First-principles data

Task: estimate the DFT-PBEsol result for Pb7NaK in P3m1, #156.
Answer: density of states within about 0.2 eV of the Fermi level 0.577 states/eV per atom

Task: estimate the revPBE result for Ga2InN3 in P63mc, #186.
Answer: calculated smallest direct gap 0.653 eV

Task: estimate the DFT (r2SCAN) result for Cd6Se5Te in Cm, #8.
Answer: shortest distance from Cd to its first shell of neighbours 2.643 Å and longest distance from Cd to its first shell of neighbours 2.821 Å

Task: estimate the DFT-PBE result for ZnHgTe2 in P-4m2, #115 (fixed CdZnTe2 cell).
Answer: calculated band gap 0.0 eV

Q: What does revPBE give for a free-standing 2D crystal of ReSSe?
A: The density of states within about 0.2 eV of the Fermi level is 0.855 states/eV per atom.

Q: What does DFT (r2SCAN) give for a free-standing 2D crystal of CdBr2 (cadmium bromide) (fixed HgBr2 cell)?
A: The calculated band gap is 3.7 eV.

Q: What does DFT (r2SCAN) give for AlGa3N3P in P3m1, #156?
A: The density of states within about 0.2 eV of the Fermi level is 0.042 states/eV per atom.

Q: What does DFT-PBEsol give for KTiPI in R3m?
A: The formation energy is -0.8 eV per atom.

Q: What does DFT-PBEsol give for Hf3Nb2Mo3N8 in Pm?
A: The density of states within about 0.4 eV of the Fermi level is 0.383 states/eV per atom.

Q: What does DFT-PBE give for TiHfPb2O6 in I4/m, #87 (+1.5% uniaxial strain parallel to [100])?
A: The energy relative to the unstrained cell is 1.667 meV/atom and the uniaxial stress, positive in tension is 2.862 GPa.

Task: estimate the DFT-PBEsol result for Ni2CoIrSi4 in Pm, #6 (+3% equibiaxial strain in (001), other strain components zero).
Answer: calculated band gap 0.0 eV

Task: estimate the MACE-MPA-0 (machine-learned potential) result for RuWN in I-4m2, #119.
Answer: formation energy 0.0 eV per atom

Q: What does DFT-PBEsol give for Ca2Rb2AsSb in P4mm, #99 (+1% isotropic strain within the (001) plane)?
A: The strain normal to the (001) plane is -0.874 %.

Task: estimate the hybrid DFT (HSE06) result for matlockite-type SrFBr (-2% uniaxial strain parallel to [110]).
Answer: calculated smallest direct gap 6.312 eV

Task: estimate the DFT-PBE result for In2CO in P4/mmm, #123 (-1% isotropic strain within the (001) plane) (remark: doubtful).
Answer: density of states within about 0.2 eV of the Fermi level 0.157 states/eV per atom

Q: What does rev-vdW-DF2 give for HfSSe in P3m1, #156 (-0.5% isotropic strain within the (0001) plane)?
A: The volume is 23 Å³ per atom.

Q: What does DFT-PBE give for Ga3Al4PAs6 in Cm (+1% biaxial strain in the (100) plane)?
A: The energy relative to the unstrained cell is 2.035 meV/atom and the mean in-plane stress, positive in tension is 1.445 GPa.

Task: estimate the LAK result for Fe2Cr2C in P4/mmm, #123 (remark: doubtful).
Answer: calculated band gap 0.0 eV

Task: estimate the PBE+U result for FeLiNO4 in P212121, #19.
Answer: formation energy -1.2 eV per atom

Task: estimate the DFT-PBE result for V2ScN2Cl in P-6m2, #187.
Answer: volume 13 Å³ per atom

Task: estimate the DFT (r2SCAN) result for AlSc4N5 in I4/mmm, #139.
Answer: lowest optical phonon at the zone centre (negative if imaginary) -113.2 cm⁻¹

Q: What does PET-MAD-S 1.6 (machine-learned potential) give for Ca4SnBi in P4mm?
A: The lowest optical phonon at the zone centre (negative if imaginary) is 58.81 cm⁻¹.

Task: estimate the DFT-PBEsol result for Nb3W in Pmma, #51.
Answer: density 11.34 g/cm³, mean distance to the nearest neighbour 2.776 Å, lattice constant a 3.218 Å, lattice constant b 4.585 Å, lattice constant c 9.184 Å and mean distance from the Nb site to its 8 nearest neighbours 2.810 Å

Task: estimate the vdW-DF result for AlAuSc2Ge2 in Pmm2, #25.
Answer: volume 19 Å³ per atom